Calculated properties

Compound; Space group; Method; Remark; Magnetic moment per atom [Bohr magnetons per atom]
V4Zn5; I4/mmm, tetragonal; r2SCAN; -; 0.00
CdZn3O4; P-43m, cubic; r2SCAN; -; 0.00
KCdSb; P4/nmm, tetragonal; r2SCAN; -; 0.00
LiCa4B3N6; Im-3m; r2SCAN; -; 0.00
ScPd4Al3; R-3m; r2SCAN; -; 0.00
VMo5B4; P4/m, tetragonal; r2SCAN; -; 0.00
HfNi12Zn3; Im-3m; r2SCAN; -; 0.27
HfS2 (hafnium(IV) sulfide); Pnma, orthorhombic; r2SCAN; -; 0.00
LaPd; Cmcm, orthorhombic; r2SCAN; -; 0.00
Sc2Fe2Si2C; C2/m, monoclinic; r2SCAN; the magnetic order is undecided; 0.00
MgZrF6 (magnesium fluorozirconate); P312, trigonal; r2SCAN; -; 0.00
Sc4Cr2O9; P-3c1, trigonal; r2SCAN; -; 0.00